DFT results

* cubic ordered Ta0.5Nb0.5W (Fm-3m): PBEsol DOS within ~0.2 eV of EF 0.656 states/eV per atom, Fermi velocity averaged over the Fermi surface 7.341 10⁵ m/s, Voigt–Reuss–Hill shear modulus 83.31 GPa, Young's modulus E in the Hill approximation 225.7 GPa, second-order elastic constant C11 399.4 GPa, second-order elastic constant C12 187.6 GPa
* tetragonal gold indium antimonide (AuInSb2) (P4mm): r2SCAN+D3(BJ)-ATM DOS within ~0.2 eV of EF 0.466 states/eV per atom
* antiperovskite Sc3InN (Pm-3m), -3% uniaxial strain along [111], other dimensions held: mBEEF DOS within ~0.2 eV of EF 0.474 states/eV per atom, strain energy 12.43 meV/atom, uniaxial stress (tension positive) -6.932 GPa
* cubic AuNiIn intermetallic (F-43m): LDA+SOC DOS within ~0.2 eV of EF 0.687 states/eV per atom
* NiPSe (P3m1), on the lattice of NiPTe: rVV10 DOS within ~0.2 eV of EF 0.394 states/eV per atom, Fermi velocity averaged over the Fermi surface 5.353 10⁵ m/s
* tetragonal strontium iron iridium phosphide (SrFeIrP2) (I-4m2): r2SCAN DOS within ~0.2 eV of EF 0.373 states/eV per atom
* Sc2Ni2Si (Immm), -2.25% biaxial strain in the (001) plane, other dimensions held: PBEsol DOS within ~0.2 eV of EF 0.808 states/eV per atom, strain energy 17.56 meV/atom, ⟨σ∥⟩ (tension positive) -8.777 GPa
* tetragonal yttrium titanium silicide (YTiSi) (P4/nmm): PBEsol DOS within ~0.2 eV of EF 1.077 states/eV per atom
* Ca2PdSn3 (Cm): r2SCAN+SOC DOS within ~0.2 eV of EF 0.372 states/eV per atom
* HfRh2Cu (P4/mmm): WC DOS within ~0.2 eV of EF 0.888 states/eV per atom, Fermi velocity averaged over the Fermi surface 2.898 10⁵ m/s
* Sc2OS (R-3m): LDA DOS within ~0.2 eV of EF 0.220 states/eV per atom, Fermi velocity averaged over the Fermi surface 2.901 10⁵ m/s
* Ti2MnFeRu4 (I4/mmm): r2SCAN+rVV10 DOS within ~0.2 eV of EF 0.542 states/eV per atom, DOS spin polarization near EF 64.07 %, highest spin moment of any atom 3.523 μ_B
* orthorhombic BaSrPdAg intermetallic (Amm2): HSE06 DOS within ~0.2 eV of EF 0.451 states/eV per atom, Fermi velocity averaged over the Fermi surface 5.529 10⁵ m/s, Voigt–Reuss–Hill shear modulus 14.16 GPa, Young's modulus E in the Hill approximation 36.31 GPa, ν (Hill average) 0.283, longitudinal acoustic velocity (polycrystalline average) 2.872 km s⁻¹
* Cu3Si2 (C2/m): HSE06 DOS within ~0.2 eV of EF 0.217 states/eV per atom
* rhombohedral ScCu2Ga4 intermetallic (R-3m), at the lattice parameters of ScIr2Ga4: r2SCAN+SOC DOS within ~0.2 eV of EF 0.310 states/eV per atom
* CaSc2Au3 (P4/mmm), on the lattice of CaY2Au3: rSCAN DOS within ~0.2 eV of EF 0.722 states/eV per atom